* Sb$_4$TeSe$_3$Br$_4$ in P3m1: DFT-r2SCAN (remark: doubtful: it includes the strain energy of another functional's geometry) energy of mixing ΔE$_{mix}$ (reference states: SbTeBr and SbSeBr, both in space group P3m1) 0.844 meV/atom